First-principles data

LAK on r²SCAN geometries predicts that an O atom (bonded to 1 In, 1 Ga and 2 Zn; 2.95 Å from the defect) at an O vacancy holding two H (charge +2; as one H on metal and a hydroxyl; the missing O was bonded to 4 In; nearest metals In at 2.3 Å, In at 2.3 Å, In at 2.3 Å, In at 2.6 Å and Ga at 3.6 Å) in reduced-density amorphous InGaZnO$_4$ (ρ = 5.53 g cm⁻³) (remark: such values missed their lab check; a learned potential made the glass) has a ¹⁷O C_Q of 3.65 MHz.
LAK on r²SCAN geometries predicts that an O atom (bonded to 1 In and 2 Ga at 1.84 to 2.18 Å) in amorphous In-Ga mixed oxide with a molar In-to-Ga ratio of 1:1 (melt-quench model no. 1, without defects) (remark: such values missed their lab check; a learned potential made the glass) has a ¹⁷O C_Q of 5.13 MHz.
LAK on r²SCAN geometries predicts that an O atom (bonded to 3 In and 1 Zn at 2.02 to 2.19 Å) in amorphous In-Zn mixed oxide with a molar In-to-Zn ratio of 1:1 (melt-quench model no. 3, without defects) (remark: such values missed their lab check; a learned potential made the glass) has a ¹⁷O C_Q of -2.88 MHz.
LAK on r²SCAN geometries predicts that an O atom (bonded to 4 Zn; 3.58 Å from the defect) at interstitial H (charge -1; as H on metal; nearest metals Zn at 1.7 Å, Zn at 1.7 Å, In at 2.6 Å, Zn at 2.8 Å and Zn at 3.0 Å) in amorphous In-Zn mixed oxide with a molar In-to-Zn ratio of 1:3 (remark: such values missed their lab check; a learned potential made the glass; usually not the lowest form at this charge; includes a lasting rearrangement of the glass) has a ¹⁷O C_Q of 2.03 MHz.